We ran r2SCAN meta-GGA on trigonal V2C (P-3m1) and found that its theoretical density is 5.83 g/cm3, its energy relative to competing phases is 12 meV per atom and its DOS at the Fermi level is 0.36 per eV per atom. When it is measured, the density is 5.75 g/cm³ (Mo2C type, x-ray).
We ran r2SCAN meta-GGA on the (111) facet of AuCu3-type In3Y and found that its specific surface energy is 0.68 J/m2.
We ran HSE06 hybrid DFT on MgAl2Se2S2 (R-3m) and found that its calculated energy band gap is 3.29 eV.
We ran r2SCAN meta-GGA on orthorhombic CuY4Te3 (Cmmm) and found that its E_form is -1.21 eV atom⁻¹.